Computed values

crystal; space group; case; functional; remark; result; measured
CaVB4; P6/mmm; Mn substituting for V, 1 in 4; optB88-vdW; doubtful: it includes the strain energy of another functional's geometry; substitutional energy 1.62 eV; -
CoPdNi6; No. 65; Co_Ni⁰ defect (site 2 of 3), calculated in a cell of 32 atoms; OFR2; -; "N(E) within ~0.4 eV of EF 1.241 states/eV per atom; spin polarization near EF -69.88 %; M_tot per cell 25.45 Bohr magnetons; maximum local spin moment 1.833 Bohr magnetons"; -
In7N3P3As; No. 8; Pb_In defect (site 3 of 7), substituted fraction x = 1/14; DFT (PBEsol); doubtful: it relaxed to a cell whose proportions differ from the given one's by over 8%; substitutional energy 1.41 eV; -
Pd6CuZn2; Fmmm; (100) surface, 8.0 Å film; HSEsol; -; vacuum work function 4.99 eV; -
Pt; -; (311) slab, 3.5 Å thick layer; BEEF-vdW; -; E_surf 1.78 J/m^2; Pt (Fm-3m): mean surface energy 2.28 J/m² (polycrystal)
LiMnPO4; Cmcm; neutral O vacancy (3-fold site), 28-atom cell; r2SCAN+rVV10; not the ground state; "M_tot per cell 20 Bohr magnetons; maximum local spin moment 4.392 Bohr magnetons"; -
Mg4La5Al; No. 123; (110) slab, 5.5 Å thick layer; r2SCAN+SOC; doubtful: it includes the strain energy of another functional's geometry; E_surf 0.86 J/m^2; -
InSnI3; No. 12; (110) slab, 4.3 Å thick layer; DFT (r2SCAN); -; conduction band minimum below the vacuum level 3.26 eV; -
Y6SiS5; No. 12; Bi_Y defect (site 1 of 2), substituted fraction x = 1/18; r2SCAN+D3(BJ)-ATM; -; substitutional energy 4.09 eV; -
BaPb3; No. 166; -; DFT (PBEsol); -; N(E) within ~0.4 eV of EF 0.512 states/eV per atom; -
CrTiZrN3; No. 107; -; hybrid DFT (HSE06); doubtful: it includes the strain energy of another functional's geometry; enthalpy of formation -1.38 eV per atom; -
TeAsI; No. 12; P_As defect, substituted fraction x = 1/12; rVV10; -; substitutional energy 0.44 eV; -